Computed values

With LDA (VWN), we obtain for ZnSe2 (space group P63/mmc) (remark: doubtful: it includes the strain energy of another functional's geometry) a total energy with respect to the pyrite-type structure of 278.5 meV per atom. With r²SCAN+rVV10, we obtain for Ir1 Te2 (space group C2/m) (remark: doubtful: it includes the strain energy of another functional's geometry) a total energy with respect to the pyrite-type structure of -78.74 meV per atom. With DFT-LDA, we obtain for Mn1 S2 (space group R-3m) (remark: doubtful: it includes the strain energy of another functional's geometry) a total energy with respect to the pyrite-type structure of 125.4 meV per atom. With PET-OMAD-S (machine-learned potential), we obtain for Rh1 Se2 (space group P6₃/mmc) (remark: doubtful: it includes the strain energy of another functional's geometry) a total energy with respect to the pyrite-type structure of 311.7 meV per atom. Calculations on 1T-PdSe₂ with PET-MAD-S 1.6 (machine-learned potential) (remark: doubtful: it includes the strain energy of another functional's geometry) yield a total energy with respect to the pyrite-type structure of -20.76 meV per atom.